Calculated properties

Formula & Space group & Method & Result \\
\hline
rubidium barium mercury fluoride (Rb$_2$BaHgF$_8$) & No. 10 & DFT-r2SCAN & net magnetic moment μ 0.17 Bohr magnetons per atom \\
In2SbP & Cm & r2SCAN+rVV10 & stiffness coefficient c$_{46}$ 7.1 GPa \\
bismuth antimonide (Bi$_2$Sb$_3$) & No. 8 & r2SCAN+rVV10 & resistivity × MFP, worst axis 488 ×10⁻¹⁶ Ω m² \\
C$_8$H$_2$CdCl$_2$O$_4$ & No. 14 & r2SCAN+rVV10 & effective mass of holes in the c direction 3.5 mₑ; hole effective mass along the b axis 7.9 mₑ \\
Sr-Pd compound Sr$_3$Pd & No. 62 & DFT-r2SCAN & Bader partial charge averaged over Sr sites 0.83 e; Bader partial charge averaged over Pd sites -2.50 e \\
zirconium niobium gold carbide (Zr$_2$Nb$_4$Au$_3$C$_3$) & No. 15 & DFT-r2SCAN & Bader volume averaged over Zr sites 13.4 Å^3; Bader volume averaged over Nb sites 13.1 Å^3; Bader volume averaged over Au sites 23.6 Å^3; Bader volume averaged over C sites 12.3 Å^3 \\
Hf$_4$C$_2$As & No. 63 & DFT-r2SCAN & DOS at E$_F$ 0.25 per eV per atom \\
Fe-Ni-Pd compound FeNi$_3$Pd$_4$ & No. 12 & DFT-r2SCAN & bare plasma frequency ω$_{pl}$ 5.60 eV; root-mean-square Fermi velocity 4.15 ×10⁵ m/s; electrical resistivity times electron MFP 9.70 ×10⁻¹⁶ Ω m²; lowest plasma frequency ω$_p$ 5.50 eV; largest intraband plasma frequency 5.73 eV; resistivity scaling figure of merit ρλ for the best axis 9.26 ×10⁻¹⁶ Ω m² \\